Within r²SCAN, Nd2Co5B4 (space group #69) (remark: 4f moments left out) is found to have a largest atomic magnetic moment of 0.80 Bohr magnetons, a μ0M of 0.06 T, a magnitude of the spin polarization at the Fermi level of 46 % and a magnetic energy difference ΔE = E_other − EFM (lowest-energy other order) of 14 meV per magnetic atom.
Within r²SCAN, Sr3Rh2O7 (space group Ccce) (remark: the magnetic order is undecided) is found to have a largest atomic magnetic moment of 0.52 Bohr magnetons, a μ0M of 0.15 T, a magnitude of the spin polarization at the Fermi level of 100 % and a magnetic energy difference ΔE = E_other − EFM (lowest-energy other order) of 1 meV per magnetic atom.
Within r2SCAN+U, Ti2Si2O7 (space group #12) is found to have a largest atomic magnetic moment of 0.73 Bohr magnetons, a μ0M of 0.00 T and a magnetic energy difference ΔE = E_other − EFM (lowest-energy other order) of -10 meV per magnetic atom.
Tb5Tl3 (space group I4/mcm) was studied in r²SCAN (remark: 4f moments left out), where its largest atomic magnetic moment equals 0.12 Bohr magnetons, its μ0M equals 0.06 T, its magnitude of the spin polarization at the Fermi level equals 56 % and its magnetic energy difference ΔE = E_other − EFM (lowest-energy other order) equals 7 meV per magnetic atom.
FeNi6 (space group R-3) was studied in r²SCAN, where its largest atomic magnetic moment equals 3.11 Bohr magnetons, its μ0M equals 1.12 T, its magnitude of the spin polarization at the Fermi level equals 70 % and its magnetic energy difference ΔE = E_other − EFM (lowest-energy other order) equals 65 meV per magnetic atom.
Co9S8 (space group Fm-3m) was studied in r²SCAN (remark: the magnetic order is undecided), where its largest atomic magnetic moment equals 0.29 Bohr magnetons, its μ0M equals 0.00 T, its magnitude of the spin polarization at the Fermi level equals 0.00 % and its magnetic energy difference ΔE = E_other − EFM (lowest-energy other order) equals 0.0 meV per magnetic atom.
Within r²SCAN, SmRuC2 (space group Cmcm) (remark: 4f moments left out; the magnetic order is undecided) is found to have a largest atomic magnetic moment of 0.24 Bohr magnetons, a μ0M of 0.00 T, a magnitude of the spin polarization at the Fermi level of 0.00 % and a magnetic energy difference ΔE = E_other − EFM (lowest-energy other order) of 0.0 meV per magnetic atom.
Within r2SCAN+U, Bi2MgMnO6 (space group #14) is found to have a largest atomic magnetic moment of 2.60 Bohr magnetons, a μ0M of 0.00 T and a magnetic energy difference ΔE = E_other − EFM (lowest-energy other order) of -4 meV per magnetic atom.
Ca3IrO6 (space group #14) was studied in r²SCAN, where its largest atomic magnetic moment equals 1.17 Bohr magnetons, its μ0M equals 0.00 T and its magnetic energy difference ΔE = E_other − EFM (lowest-energy other order) equals -35 meV per magnetic atom.
Within r²SCAN, KSbO3-type La3Ir3O11 (remark: the magnetic order is undecided) is found to have a largest atomic magnetic moment of 0.44 Bohr magnetons, a μ0M of 0.03 T, a magnitude of the spin polarization at the Fermi level of 41 % and a magnetic energy difference ΔE = E_other − EFM (lowest-energy other order) of -12 meV per magnetic atom.
GdZnTl (space group #194) was studied in r²SCAN (remark: the magnetic order is undecided), where its largest atomic magnetic moment equals 7.26 Bohr magnetons, its μ0M equals 1.25 T, its magnitude of the spin polarization at the Fermi level equals 9 % and its magnetic energy difference ΔE = E_other − EFM (lowest-energy other order) equals 4 meV per magnetic atom.
CoIn4 (space group P4/mmm) was studied in r2SCAN+rVV10, where its largest atomic magnetic moment equals 0.84 Bohr magnetons, its μ0M equals 0.00 T, its magnitude of the spin polarization at the Fermi level equals 0.00 % and its magnetic energy difference ΔE = E_other − EFM (lowest-energy other order) equals -19 meV per magnetic atom.